Calculated properties

MS1 gives rhombohedral FeCoO3 [#161] (constrained to the TiFeO3 lattice) a magnetic moment of 0.20 μB/atom.
HSE06 hybrid DFT gives rhombohedral FeLu2KS6 [#148] a magnetic moment of 0.30 μB/atom.
DFT (PBEsol) predicts that orthorhombic VMgO3 [#63] ((100) plane strained biaxially by -0.8%) has a magnetic moment of 0.20 μB/atom.
HSE06 hybrid DFT predicts that hexagonal Co5W [#189] has a magnetic moment of 1.47 μB/atom.